## CdPb3Se2Te2 (No. 160)
DFT (r2SCAN) results
formation energy: -0.6 eV/atom

## La2Se2HF (No. 187)
RPA@r2SCAN results
formation energy: -2.4 eV/atom

## GaBN2 (P-4m2)
RPA@r2SCAN results
formation energy: -0.6 eV/atom

## SrPdP (No. 194)
AM05 results
formation energy: -1.0 eV/atom

## Ge3SeS5 (No. 146)
HSE06+D3(BJ) results
remark: doubtful: it includes the strain energy of another functional's geometry
formation energy: -0.3 eV/atom

## MgZrPdZn (No. 216)
hybrid DFT (HSE06) results
formation energy: -0.6 eV/atom

## 1T-TiS2 (P-3m1)
vdW-DF2 results
formation energy: -1.5 eV/atom
experiment: formation enthalpy = -407.1 kJ/mol (hexagonal, 298 K)

## CdHgSn2S4 (I-42m)
hybrid DFT (HSE06) results
remark: doubtful: it includes the strain energy of another functional's geometry
formation energy: -0.2 eV/atom

## InBSbAs (No. 25)
DFT (r2SCAN) results
formation energy: 0.2 eV/atom

## KSrAs (No. 129)
PET-OMAD-S+D3(BJ) (machine-learned potential) results
formation energy: -0.8 eV/atom

## CoSnF6 (No. 148)
RPA@r2SCAN results
formation energy: -2.5 eV/atom

## GeSc2Te4 (No. 160)
r2SCAN+rVV10 results
formation energy: -1.0 eV/atom

## CaGd2Zn6 (No. 191)
DFT-PBEsol results
formation energy: -0.3 eV/atom

## Hf3Si2 (No. 127)
PET-OMat-S (machine-learned potential) results
formation energy: -0.8 eV/atom

## Fe5GaAl2 (No. 131)
DFT-PBEsol results
formation energy: -0.2 eV/atom

## YIrAl6 (No. 123)
r2SCAN-L results
formation energy: -0.5 eV/atom

## Rb3MnCl5 (No. 140)
DFT (r2SCAN) results
formation energy: -2.1 eV/atom

## ordered Mg0.125Zn0.875S (No. 121)
PET-OMat-S+D3(BJ) (machine-learned potential) results
formation energy: -0.9 eV/atom

## Co2PdGeSi2 (No. 123)
DFT (LDA) results
remark: doubtful: it includes the strain energy of another functional's geometry
formation energy: -0.3 eV/atom

## AgBSe2 (No. 15)
DFT (r2SCAN) results
formation energy: -0.1 eV/atom

## B5P2As2Sb (No. 160)
rSCAN results
remark: doubtful: it includes the strain energy of another functional's geometry
formation energy: -0.1 eV/atom

## Ba2CdF6 (No. 139)
PET-MAD-S 1.6 (machine-learned potential) results
formation energy: -3.6 eV/atom

## RbTeO4F (No. 2)
DFT (r2SCAN) results
remark: doubtful: it includes the strain energy of another functional's geometry
formation energy: -1.0 eV/atom

## KIrTe2 (No. 164)
DFT (r2SCAN) results
formation energy: -0.7 eV/atom

## V2GaSi (P63/mmc)
hybrid DFT (HSE06) results
formation energy: -0.1 eV/atom

## BeHgZn3Se5 (No. 21), C2 order with 40% unlike pairs
DFT-PBEsol results
remark: doubtful: it relaxed to a cell whose proportions differ from the given one's by over 8%
formation energy: -0.6 eV/atom

## CaZnPH (No. 166)
MACE-MPA-0+D3(BJ) (machine-learned potential) results
formation energy: -0.8 eV/atom

## C10H4N2S2 (No. 14)
r2SCAN+D3(BJ) results
formation energy: 0.1 eV/atom

## InNbO4 (No. 9)
BEEF-vdW results
remark: doubtful: it includes the strain energy of another functional's geometry
formation energy: -2.2 eV/atom

## MgZn4S3Se2 (No. 160)
DFT-PBEsol results
formation energy: -0.9 eV/atom

## Cu2ZnGaTe4 (Ama2)
hybrid DFT (HSE06) results
remark: doubtful: it includes the strain energy of another functional's geometry
formation energy: -0.4 eV/atom

## Ba2BiVN4 (No. 99)
DFT (r2SCAN) results
remark: doubtful: it includes the strain energy of another functional's geometry
formation energy: -0.6 eV/atom